Calculated properties

We ran DFT-HSE06 on ZnAgCu₂ (No. 123) (remark: doubtful: it relaxed to a cell whose proportions differ from the given one's by over 8%) and found that its formation energy from the elements is -0.02 eV atom⁻¹.
We ran DFT-r2SCAN on YInNb2O8 (P2) and found that its formation energy from the elements is -3.02 eV atom⁻¹.
We ran r2SCAN+SOC on Au₂CaGe₂ (No. 139) and found that its near-Fermi-level density of states (DOS, window half-width ≈ 0.2 eV) is 0.287 states/eV per atom.
When InNi₂Y (No. 194) is calculated with OFR2, the near-Fermi-level density of states (DOS, window half-width ≈ 0.2 eV) is 0.703 states/eV per atom.
We ran DFT-r2SCAN on IrCoTi₂La (No. 63) and found that its average volume per atom is 18.8 Å^3/atom.
When NbTaAl₂O₈ (No. 71) is calculated with r2SCAN+D3(BJ)-ATM (remark: doubtful: it includes the strain energy of another functional's geometry), the ΔH_mix relative to AlNbO₄ (Cmmm) and AlTaO₄ (Cmmm) is 0.267 meV/atom.
When BiSr₂SbO₆ (No. 148) is calculated with r2SCAN+D4, the average electron effective mass is 0.48 m0.
We ran HSE06+D3 on Bi₄P₂S₃ (No. 164) (in the Bi₄As₂S₃ lattice) and found that its theoretical minimum direct band gap is 1.242 eV.
When CoIrGe2Si2 (R-3m) is calculated with DFT-r2SCAN, the formation energy from the elements is -0.23 eV atom⁻¹.
When Pd₂Pt₃ (No. 164) is calculated with DFT-PBEsol, the elastic constant C33 is 362.4 GPa, the elastic constant C44 is 43.01 GPa, the νH is 0.379, the polycrystalline P-wave velocity is 4.388 km/s, the vt (polycrystal) is 1.935 km/s and the Debye characteristic temperature from elastic data is 264.7 K.
We ran SevenNet-0 (machine-learned potential) on SnPbAgLiS₂Se₂ (No. 1) and found that its average volume per atom is 26.5 Å^3/atom.
We ran r2SCAN+D3(BJ)-ATM on CuAgBa₂Te₂F₂ (No. 115) and found that its formation energy from the elements is -2.16 eV atom⁻¹.